Within r2SCAN on HSE06 geometries, Ag_Zn-F_O in wurtzite zinc(II) oxide (space group P6₃mc, no. 186) (charge +1, spin 1/2, about Cs symmetry, nucleus: Zn with 4 O at 1.96 to 1.99 Å, 3.25 Å from the atom with the most spin, mean of 2 alike) is found to have an eQV_zz/h (⁶⁷Zn) of 4.68 MHz and a Voronoi atomic spin population ρ of 0.003 electrons.